Calculated properties

When CuAu-ordered InGaSb2 is calculated with HSE06+D3(BJ) (remark: doubtful: it includes the strain energy of another functional's geometry), the energy relative to the composition-weighted average of InSb and GaSb in their F-43m forms is 16.70 meV atom⁻¹.